DFT results

orthorhombic BeSiN2(0 1 0) surface, terminated by BeSiN2 over BeSiN2 by r2SCAN meta-GGA => surface energy γ 2.6 J/m²